Calculated properties

crystal	space group	case	functional	result
Y6Ru4AgAu	I4/mmm	-	PET-OMAD-S (machine-learned potential)	transverse speed of sound in a polycrystal 2.083 km/s; elastic Debye temperature 255.6 K
Y2O2Te	I4/mmm	at 5 gigapascals	DFT-LDA	volume 17.1 Å³ per atom